Computed values

Task: estimate the r2SCAN+rVV10 result for UH2I2 (P-3m1).
Answer: formation energy from the elements -0.81 eV per atom

Task: estimate the r2SCAN shifted to the HSE06 gap result for Hf2ZrNi4Sb4 (I-42m).
Answer: n_o(589 nm) 5.23 and refractive index along the c axis at 589 nm 5.38